Crystal	Symmetry	System	Method	Remark	Result
the gas-phase dissociative ionization e⁻ + CoCp → Co⁺ + Cp + 2 e⁻	-	-	CCSD(T)//ωB97X-D3(BJ)	not checked against measurements; a large triples correction	0 K thermochemical threshold energy 10.88 eV
Ga-doped polar orthorhombic ZrO₂ (Pca2₁) with Ga on 6.25% of cation sites and charge-compensating vacancies on 1.56% of O sites	-	(111) film at -1% biaxial strain, one quasi-random Zr30Ga2O63 cell, single domain, axis 1 the long one and 3 along the polarization as counted from fluorite	r2SCAN+rVV10	not checked against measurements; the polar phase is strongly distorted	piezoelectric coefficient e31 -0.32 C m⁻²; piezoelectric coefficient e32 -2.30 C m⁻²; piezoelectric coefficient e15 -0.11 C m⁻²; piezoelectric coefficient e24 1.29 C m⁻²
LaRh3Si2	Imma	r2SCAN structure, axes c < a < b	r2SCAN + Boltzmann transport with a constant mean free path	not checked against measurements	transverse orbital magnetoresistance ratio averaged over three axes for field times mean free path of 100 T nm 1.7 %; transverse orbital magnetoresistance ratio averaged over three axes for field times mean free path of 1000 T nm 71 %; orbital LMR at B × MFP = 100 T nm (mean of three axes) 0.53 %; orbital LMR at B × MFP = 1000 T nm (mean of three axes) 11 %
gas-phase reaction GaCl(OiPr)2 → GaCl(OiPr) + OiPr	-	-	r2SCAN-D4//PBE0-D3(BJ)	not checked against measurements	enthalpy of bond dissociation at 298 K 343.9 kJ/mol
otherwise H-covered Si(001)-2×1	-	reaction SiH4(g) → SiH3* + H* (dissociative adsorption) at the two atoms of one dimer (bare Si and bare Si), 2.36 nm² cell	RPBE//r2SCAN+rVV10	not checked against measurements	reactant adsorption energy (negative if bound) 0.07 eV; energy change on going from the separated reactants to the product -1.80 eV
reaction AlH3(N(CH3)3)(g) + IrF6(g) → Ir(s) + AlF3(g) + N(CH3)3(g) + 3 HF(g)	-	-	RPBE//rev-vdW-DF2	this method missed its lab check, putting depositions too far uphill	reaction energy (electronic) -9.68 eV; Δ_rG at 200 °C, p_i = 1 bar for every gas -11.63 eV; Δ_rG at 300 °C, p_i = 1 bar for every gas -12.06 eV; Δ_rG at 400 °C, p_i = 1 bar for every gas -12.48 eV
gas-phase reaction AlH3(NMe3) + HF → AlH2F(NMe3) + H2	-	-	CCSD(T)//PBE0-D3(BJ)	-	ΔrH(298 K) -184.9 kJ/mol
Li2PdAl	F-43m	-	TASK	not checked against measurements	areal ballistic conductance for transport normal to the (001) plane 0.933 ×10¹⁵ S/m²; areal ballistic conductance for transport normal to the (110) plane 0.883 ×10¹⁵ S/m²; areal ballistic conductance for transport normal to the (111) plane 0.903 ×10¹⁵ S/m²; average Sharvin conductance per unit area over all plane orientations 0.905 ×10¹⁵ S/m²